DFT results

Compound; Case; Functional; O–Si separation averaged over 2 neighbours of the defect's oxygen atom (96-site supercell, single-k-point sampling) [Å]; F–Si separation averaged over 2 neighbours of the defect's fluorine atom (96-site supercell, single-k-point sampling) [Å]
4H-SiC; F substituting for C adjacent to the O interstitial (F_C–Oᵢ), 4H polytype, charge state 0, point group Cs; RPBE at r²SCAN's lattice; 1.654; 1.789